Calculations on Co₂In₃ in P-3m1 with DFT-PBEsol yield a total magnetic moment per atom of 0.1 μB per atom. Calculations on Pb2CrO4 in I4/mmm (on the lattice of Ba2CrO4) with PBEsol+SOC yield a total magnetic moment per atom of 0.3 μB per atom.